At the GGA-PBE level, GaAlSc2InYN6 (C2) shows an average distance d_avg from Ga to the 6 nearest atoms of 2.256 Å.

At the GGA-PBE level, AlGa2YN4 (P2/m) shows an average distance d_avg from Ga to the 6 nearest atoms of 2.209 Å.

According to GGA-PBE, ordered Al0.75Ga0.25H3 (R-3m) (remark: doubtful) has an average distance d_avg from Ga to the 6 nearest atoms of 1.742 Å.

At the LDA level, GaInSc6N8 (Immm) shows an average distance d_avg from Ga to the 6 nearest atoms of 2.202 Å.

According to LDA, YScGa2N4 (P2/m) has an average distance d_avg from Ga to the 6 nearest atoms of 2.167 Å.

According to GGA-PBE, NaGaSi2O6 (C2/c) has an average distance d_avg from Ga to the 6 nearest atoms of 2.023 Å.

At the GGA-PBE level, GaAlFe2F10 (C2/m) (remark: doubtful) shows an average distance d_avg from Ga to the 6 nearest atoms of 1.909 Å.

At the GGA-PBEsol level, ScNbAlGaSb2 (Cm) shows an average distance d_avg from Ga to the 6 nearest atoms of 2.811 Å and an average distance d_avg from Al to the 6 nearest atoms of 2.813 Å.

At the r²SCAN level, Ga2GeSiO7 (Cm) shows an average distance d_avg from Ga to the 6 nearest atoms of 2.089 Å.

According to GGA-PBEsol, InGa2Y3N6 (Cm) has an average distance d_avg from Ga to the 6 nearest atoms of 2.277 Å.

At the GGA-PBEsol level, GaAl2Li3O6 (C2/m) shows an average distance d_avg from Ga to the 6 nearest atoms of 2.018 Å and an average distance d_avg from Al to the 6 nearest atoms of 1.969 Å.

At the GGA-PBE level, InScGaYN4 (Pmm2) shows an average distance d_avg from Ga to the 6 nearest atoms of 2.246 Å.

At the GGA-PBEsol level, GaAlSc (Imma) shows an average distance d_avg from Ga to the 6 nearest atoms of 2.637 Å.

At the GGA-PBEsol level, AlGa2Y2N5 (Cm) shows an average distance d_avg from Ga to the 6 nearest atoms of 2.273 Å.